Simulation summary

formula & space group & functional & result \\
\hline
C$_{4}$H$_{2}$CdN$_{2}$O$_{2}$ & #15 & r2SCAN+rVV10 & theoretical change in the smallest direct energy gap per unit volumetric strain -0.53 eV; modulus of hydrostatic compression 33.9 GPa \\
Hf(SO4)2 & Pnma & r²SCAN & theoretical change in the smallest direct energy gap per unit volumetric strain -1.71 eV; modulus of hydrostatic compression 87.8 GPa \\
PtAuF6 & C2/c & r²SCAN & theoretical change in the smallest direct energy gap per unit volumetric strain -0.42 eV; logarithmic volume derivative of the magnetic moment 0.04; modulus of hydrostatic compression 16.0 GPa \\
KLiPbS2 & C2/m & r2SCAN+rVV10 & theoretical change in the smallest direct energy gap per unit volumetric strain -1.00 eV; modulus of hydrostatic compression 15.2 GPa \\
Sr$_{4}$V$_{4}$O$_{11}$ & #6 & r2SCAN+U & theoretical change in the smallest direct energy gap per unit volumetric strain -0.82 eV; logarithmic volume derivative of the magnetic moment 0.18; modulus of hydrostatic compression 141 GPa \\
NiCr$_{2}$TiO$_{6}$ & #146 & r2SCAN+U & theoretical change in the smallest direct energy gap per unit volumetric strain 0.44 eV; logarithmic volume derivative of the magnetic moment 0.26; modulus of hydrostatic compression 221 GPa \\
cubic Cs$_{3}$Sb & - & r2SCAN+rVV10 & theoretical change in the smallest direct energy gap per unit volumetric strain 0.03 eV; modulus of hydrostatic compression 13.4 GPa \\
AlTi$_{2}$O$_{5}$ & #63 & r2SCAN+U & theoretical change in the smallest direct energy gap per unit volumetric strain -3.59 eV; logarithmic volume derivative of the magnetic moment 0.40; modulus of hydrostatic compression 198 GPa \\
CoFe$_{3}$Cr$_{2}$(PO$_{4}$)$_{6}$ & #146 & r2SCAN+U & theoretical change in the smallest direct energy gap per unit volumetric strain -3.88 eV; logarithmic volume derivative of the magnetic moment 0.13; modulus of hydrostatic compression 156 GPa \\
RuSi$_{2}$ & #64 & r²SCAN & theoretical change in the smallest direct energy gap per unit volumetric strain -1.07 eV; modulus of hydrostatic compression 200 GPa \\
BiB$_{2}$O$_{4}$(OH) & #144 & r²SCAN & theoretical change in the smallest direct energy gap per unit volumetric strain -2.68 eV; modulus of hydrostatic compression 99.9 GPa \\
Bi$_{3}$Se$_{4}$Br & #12 & r2SCAN+rVV10 & theoretical change in the smallest direct energy gap per unit volumetric strain 0.56 eV; modulus of hydrostatic compression 33.5 GPa \\
BaSi$_{6}$ON$_{8}$ & #44 & r²SCAN & theoretical change in the smallest direct energy gap per unit volumetric strain -1.22 eV; modulus of hydrostatic compression 178 GPa \\
Ba$_{2}$ZnPN & #11 & r2SCAN+rVV10 & theoretical change in the smallest direct energy gap per unit volumetric strain 1.57 eV; modulus of hydrostatic compression 49.5 GPa \\
SnCrAuS3 & Cmcm, No. 63 & r²SCAN & theoretical change in the smallest direct energy gap per unit volumetric strain 0.06 eV; logarithmic volume derivative of the magnetic moment 0.40; modulus of hydrostatic compression 60.5 GPa \\
MgCo$_{4}$O$_{8}$ & #12 & r2SCAN+U & theoretical change in the smallest direct energy gap per unit volumetric strain 1.68 eV; logarithmic volume derivative of the magnetic moment 1.34; modulus of hydrostatic compression 100 GPa \\
MgNiSi$_{2}$O$_{6}$ & #15 & r2SCAN+U & theoretical change in the smallest direct energy gap per unit volumetric strain -2.20 eV; logarithmic volume derivative of the magnetic moment 0.00; modulus of hydrostatic compression 124 GPa \\
CaLaMnNbO$_{6}$ & #7 & r2SCAN+U & theoretical change in the smallest direct energy gap per unit volumetric strain 6.84 eV; logarithmic volume derivative of the magnetic moment 0.10; modulus of hydrostatic compression 150 GPa \\
LuTaO$_{4}$ & #14 & r²SCAN & theoretical change in the smallest direct energy gap per unit volumetric strain 1.73 eV; modulus of hydrostatic compression 128 GPa \\
SnGe$_{4}$O$_{9}$ & #5 & r²SCAN & theoretical change in the smallest direct energy gap per unit volumetric strain 1.79 eV; modulus of hydrostatic compression 96.6 GPa \\
Sb$_{2}$SiTe$_{4}$ & #166 & r2SCAN+rVV10 & theoretical change in the smallest direct energy gap per unit volumetric strain 6.69 eV; modulus of hydrostatic compression 33.0 GPa \\
LaTiTa$_{3}$O$_{11}$ & #5 & r²SCAN & theoretical change in the smallest direct energy gap per unit volumetric strain -2.41 eV; modulus of hydrostatic compression 181 GPa \\
Ba$_{2}$VS$_{4}$ & #11 & r2SCAN+rVV10 & theoretical change in the smallest direct energy gap per unit volumetric strain 2.19 eV; logarithmic volume derivative of the magnetic moment -0.05; modulus of hydrostatic compression 29.0 GPa \\
In$_{2}$AlP$_{3}$ & #119 & r²SCAN & theoretical change in the smallest direct energy gap per unit volumetric strain -6.31 eV; modulus of hydrostatic compression 75.5 GPa \\